Calculated properties

- vacant O site with 2 N occupying 2 adjacent O sites, near the amorphous HfO₂/amorphous In₂O₃ interface, at a depth of 0.6 Å in amorphous In₂O₃ from interface 1: HISS (remark: one site in one model; a lower structure may be missing; the defect moves or rebonds away from this site; an unsure charge correction; not checked against measurements) defect passivation energy versus isolated N₂ and O₂ molecules, negative if exothermic, E_F at mid-gap of amorphous In₂O₃ 5.17 eV
- an O vacancy with 2 N in place of 2 O beside it near the interface of amorphous Al2O3 on amorphous InGaZn4O7, 0.1 Å into the amorphous Al2O3 from interface 1: HSE (remark: one site in one model; a nearby site is lower; a lower state of another sort isn't counted; a lower structure may be missing; the defect moves or rebonds away from this site; includes a wider rearrangement of the stack; not checked against measurements) defect passivation energy versus isolated N₂ and O₂ molecules, negative if exothermic, E_F at mid-gap of amorphous InGaZn₄O₇ 6.18 eV
- vacant O site with 2 N occupying 2 adjacent O sites, near the amorphous Al₂O₃/amorphous InGaZnO₄ interface, at a depth of 2.4 Å in amorphous InGaZnO₄ from interface 1: HSE (remark: one site in one model; a nearby site is lower; a lower state of another sort isn't counted; a lower structure may be missing; the defect moves or rebonds away from this site; includes a wider rearrangement of the stack; not checked against measurements) defect passivation energy versus isolated N₂ and O₂ molecules, negative if exothermic, E_F at mid-gap of amorphous InGaZnO₄ 3.96 eV
- V_O with 2 N substituted for 2 adjacent O near the amorphous SiO₂/amorphous InGaZnO₄ interface (model 2), at a depth of 1.3 Å in amorphous InGaZnO₄ from interface 2: HSE (remark: one site in one model; a lower structure may be missing; a nearby site is lower; a lower state of another sort isn't counted; the defect moves or rebonds away from this site; includes a wider rearrangement of the stack; an unsure charge correction; not checked against measurements) defect passivation energy versus isolated N₂ and O₂ molecules, negative if exothermic, E_F at mid-gap of amorphous InGaZnO₄ 8.18 eV
- vacant O site with 2 N occupying 2 adjacent O sites, near the amorphous HfO₂/amorphous InGaZn₄O₇ interface, at a depth of 0.6 Å in amorphous InGaZn₄O₇ from interface 1: HSE (remark: one site in one model; a nearby site is lower; a lower state of another sort isn't counted; includes a wider rearrangement of the stack; a lower structure may be missing; the defect moves or rebonds away from this site; not checked against measurements) defect passivation energy versus isolated N₂ and O₂ molecules, negative if exothermic, E_F at mid-gap of amorphous InGaZn₄O₇ 6.51 eV
- vacant O site with 2 N occupying 2 adjacent O sites, near the amorphous Al₂O₃/amorphous InGa₃Zn₂O₈ interface, at a depth of 0.7 Å in amorphous Al₂O₃ from interface 1: HSE (remark: one site in one model; a lower structure may be missing; not checked against measurements) defect passivation energy versus isolated N₂ and O₂ molecules, negative if exothermic, E_F at mid-gap of amorphous InGa₃Zn₂O₈ 8.58 eV